Simulation summary

formula, space group, system, method, remark, result
CsNbS2, P-6m2, -, vdW-DF-C09, -, compression modulus 81 GPa
BaCr4O8Sr, P-31m, -, PBEsol, -, density of states N(E) averaged over approximately EF ± 0.4 eV 0.473 states/eV per atom; DOS spin polarization near EF 75.80 %; maximum spin magnetic moment on a single atom 2.691 Bohr magnetons
TiSn3SSe7, P3m1, -0.75% biaxial strain in the (0001) plane, HSE06+D3, -, strain perpendicular to the (0001) plane 0.470 %
Cu3Hg5, P4/mmm, -, MACE-MPA-0 (machine-learned potential), doubtful: the cell is unstable against strain in DFT, stiffness matrix element C11 75.55 GPa; stiffness matrix element C12 60.23 GPa; stiffness matrix element C13 51.59 GPa; stiffness matrix element C33 65.22 GPa; stiffness matrix element C44 -17.31 GPa
Np2Te5, P42/nmc, +1.5% uniaxial strain along [110], r²SCAN, -, V/N 30.1 Å³ per atom
N2Se2Sr5, C2/m, at 2 GPa, r²SCAN, -, me* 0.29 mₑ
quaternary Heusler CoCrFeGe, F-43m, -, PBEsol+DMFT, -, highest long-lived on-site d-electron moment in the paramagnetic (PM) phase 2.349 Bohr magnetons; max. d-shell μ_inst 2.882 Bohr magnetons
CaGaAlSe2TeS, P1, -, TPSSh, -, calculated band gap Eg 2.86 eV
dititanium oxide, P4_2/mnm, -, PBEsol, -, V/N 12.0 Å³ per atom
ordered Ga0.375Al0.625N, P1, P1 order with 50% unlike pairs, r²SCAN, -, V/N 10.8 Å³ per atom
magnesium acetylide, P4_2/mnm, -0.8% biaxial strain in the (001) plane, r²SCAN, -, V/N 12.6 Å³ per atom
Mo2NbW4, Cm, -, r²SCAN, -, density of states N(E) averaged over approximately EF ± 0.2 eV 0.384 states/eV per atom